Calculated properties

r2SCAN meta-GGA gives CsOsO3N (cesium osmiamate) (C2/m, no. 12) a volumetric mass density of 5.13 g cm⁻³, an E_hull (compound itself excluded from the hull) of 107 meV/atom and a crystal binding energy relative to isolated atoms of 4.76 eV atom⁻¹. r²SCAN+rVV10 gives KCl3 (potassium trichloride) (Pa-3, no. 205) a volumetric mass density of 2.15 g cm⁻³, an E_hull (compound itself excluded from the hull) of 15 meV/atom and a crystal binding energy relative to isolated atoms of 2.48 eV atom⁻¹. r²SCAN+rVV10 gives K2BaSbH (P4/mmm, no. 123) a volumetric mass density of 3.67 g cm⁻³ and a crystal binding energy relative to isolated atoms of 2.57 eV atom⁻¹. r2SCAN meta-GGA predicts that DyCuS2 (R-3m, no. 166) has a volumetric mass density of 4.76 g cm⁻³ and an E_hull (compound itself excluded from the hull) of 93 meV/atom. r²SCAN+rVV10 gives Bi2MgTe4 (R-3m, no. 166) a volumetric mass density of 6.94 g cm⁻³, an E_hull (compound itself excluded from the hull) of 9 meV/atom and a crystal binding energy relative to isolated atoms of 2.89 eV atom⁻¹. r²SCAN+rVV10 gives Zn14As2S17 (Amm2, no. 38) a volumetric mass density of 3.90 g cm⁻³, an E_hull (compound itself excluded from the hull) of 29 meV/atom, a crystal binding energy relative to isolated atoms of 3.31 eV atom⁻¹ and a N(E_F) of 0.00 per eV per atom. r2SCAN meta-GGA predicts that Tc2OsC (P-6m2, no. 187) has a volumetric mass density of 13.82 g cm⁻³, an E_hull (compound itself excluded from the hull) of 14 meV/atom, a crystal binding energy relative to isolated atoms of 7.13 eV atom⁻¹ and a N(E_F) of 0.45 per eV per atom. r2SCAN meta-GGA gives BeWN2 (R3m, no. 160) a volumetric mass density of 10.34 g cm⁻³ and a crystal binding energy relative to isolated atoms of 6.25 eV atom⁻¹. r2SCAN meta-GGA predicts that Tl2Te2Se (Pnma, no. 62) has a volumetric mass density of 7.27 g cm⁻³, an E_hull (compound itself excluded from the hull) of 25 meV/atom and a crystal binding energy relative to isolated atoms of 2.49 eV atom⁻¹. r2SCAN meta-GGA gives MnBe3 (P63/mmc) a volumetric mass density of 3.78 g cm⁻³, an E_hull (compound itself excluded from the hull) of 82 meV/atom, a crystal binding energy relative to isolated atoms of 3.76 eV atom⁻¹ and a N(E_F) of 0.29 per eV per atom. r²SCAN+rVV10 gives Tl4(IO3)I3 (Cm, no. 8) a volumetric mass density of 6.97 g cm⁻³, an E_hull (compound itself excluded from the hull) of 53 meV/atom and a crystal binding energy relative to isolated atoms of 2.78 eV atom⁻¹. r2SCAN meta-GGA gives Sr3YbS4 (Pm-3m, no. 221) a volumetric mass density of 4.46 g cm⁻³, an E_hull (compound itself excluded from the hull) of 47 meV/atom and a crystal binding energy relative to isolated atoms of 4.82 eV atom⁻¹.